DFT (LDA) gives wurtzite AlN(11-20) surface (6.3 Å film) (remark: doubtful: it includes the strain energy of another functional's geometry) a surface energy of 2.50 J/m².